Calculated properties

formula  symmetry  case  method  remark  result  lab value
GeSi9  R3m  Si-site Ga (site 5 of 9), 1 in 36  WC  doubtful: it includes the strain energy of another functional's geometry  substitutional energy 0.7 eV  -
21R-SiC  -  Si-site Al (site 7 of 7), 4.76% Al  r2SCAN  -  theoretical widest gap in the density of states around EF 2.051 eV; theoretical energy separation between the highest filled and lowest empty states 0.000 eV  undoped SiC (21R, R3m): band gap 2.86 eV (exciton energy gap, at 4.2 or 6 K)
InGaO3  R3c  -  rSCAN  doubtful: it includes the strain energy of another functional's geometry  energy of mixing ΔE_mix (reference states: In2O3 and Ga2O3, both in space group R-3c) 21.17 meV per atom  -
spinel ZnNi2O4  -  -  HSE06  -  total magnetic moment per atom 0.3 Bohr magnetons per atom  -